{"formula": "TaCl5* → TaCl4* + Cl* on H-precovered, Al-terminated Al3Ta(110) (17.2 H/nm²)", "case": "1.4 nm² cell", "xc": "harmonic transition-state theory on r²SCAN+rVV10//rev-vdW-DF2", "remark": "the same calculation in rev-vdW-DF2 missed its lab check on clean surfaces' barriers; the surface itself rearranges; the search may have missed a lower arrangement of the layer; may include a further rebuilding of the surface; any barrier to entering the layer is left out; may be too fast, as any rise to the separated fragments isn't counted", "decadic logarithm of the reactive sticking coefficient at 300 °C in the absence of blocking by the layer": 0.0}
{"formula": "rhombohedral LaAlO3", "case": "N-on-O substitution (N_O), net spin 1 μB at charge 0 and 0 μB at charge -1", "xc": "HSE06", "remark": "such values missed their lab check", "emission linewidth at 0 K for electron capture by the 0 charge state [eV]": 0.52, "full width at half maximum of the emission band at 0 K for hole capture at charge -1 [eV]": 0.48}